Cu2MnGaSe4 in No. 121, at 300 K by r2SCAN meta-GGA -> 50% quantile of the κ_L-weighted phonon frequency distribution 33 1/cm, 90% quantile of the κ_L-weighted phonon frequency distribution 82 1/cm
Ni2Te3O8 in No. 15, at 300 K by r2SCAN+U -> 50% quantile of the κ_L-weighted phonon frequency distribution 45 1/cm, 90% quantile of the κ_L-weighted phonon frequency distribution 143 1/cm
MgMnGa4Se8 in No. 5, at 300 K by r2SCAN+rVV10 -> 50% quantile of the κ_L-weighted phonon frequency distribution 36 1/cm, 90% quantile of the κ_L-weighted phonon frequency distribution 71 1/cm
NiGe2 in No. 64, at 300 K by r2SCAN meta-GGA -> 50% quantile of the κ_L-weighted phonon frequency distribution 61 1/cm, 90% quantile of the κ_L-weighted phonon frequency distribution 148 1/cm
ZnBeTe2 in No. 26, at 600 K by r2SCAN+rVV10 -> 50% quantile of the κ_L-weighted phonon frequency distribution 42 1/cm, 90% quantile of the κ_L-weighted phonon frequency distribution 95 1/cm
Ba2OS in No. 31, at 300 K by r2SCAN+rVV10 -> 50% quantile of the κ_L-weighted phonon frequency distribution 47 1/cm, 90% quantile of the κ_L-weighted phonon frequency distribution 101 1/cm
C14H12Co3N2O12 in No. 2, at 300 K by r2SCAN+rVV10 -> 50% quantile of the κ_L-weighted phonon frequency distribution 55 1/cm, 90% quantile of the κ_L-weighted phonon frequency distribution 116 1/cm
α-OsP4, at 300 K by r2SCAN meta-GGA -> 50% quantile of the κ_L-weighted phonon frequency distribution 70 1/cm, 90% quantile of the κ_L-weighted phonon frequency distribution 152 1/cm
Zn3BeS4 in No. 215, at 300 K by r2SCAN meta-GGA -> 50% quantile of the κ_L-weighted phonon frequency distribution 56 1/cm, 90% quantile of the κ_L-weighted phonon frequency distribution 112 1/cm
AgMn2InTe4 in No. 121, at 300 K by r2SCAN+rVV10 -> 50% quantile of the κ_L-weighted phonon frequency distribution 22 1/cm, 90% quantile of the κ_L-weighted phonon frequency distribution 62 1/cm
CuO in No. 87, at 600 K by r2SCAN meta-GGA -> 50% quantile of the κ_L-weighted phonon frequency distribution 66 1/cm, 90% quantile of the κ_L-weighted phonon frequency distribution 196 1/cm
VRhAs in No. 62, at 300 K by r2SCAN meta-GGA -> 50% quantile of the κ_L-weighted phonon frequency distribution 73 1/cm, 90% quantile of the κ_L-weighted phonon frequency distribution 160 1/cm